DFT results

At the HSEsol+SOC level, TaNb3CN in No. 8 shows a density of states within about 0.2 eV of the Fermi level of 0.457 states/eV per atom.